| Crystal | Space group | Case | Theory | Remark | Result |
|---|---|---|---|---|---|
| ZrSn(BO3)2(0001) slab | R-3, No. 148 | another cut | r²SCAN+rVV10 | may be polar | surface formation energy 1.36 J m-2 |
| ReAl2Si | P42nm, No. 102 | - | r²SCAN+rVV10 | - | volume 16.5 Å^3/atom |
| V5S8(100) slab | C2/m, No. 12 | - | r2SCAN meta-GGA | - | r2SCAN E_ads(H2O, molecular) -0.97 eV |
| NiPd5 | P4/nmm, No. 129 | - | r2SCAN meta-GGA | - | formation energy from the elements 0.00 eV atom⁻¹ |